First-principles data

BiGaS₂ (space group P2/c)
functional: optB88-vdW
calculated bandgap energy: 0.00 eV

BN₃Sr₃ (space group P4/mmm), in the unit cell of Ca₃BN₃
functional: TASK
calculated bandgap energy: 1.42 eV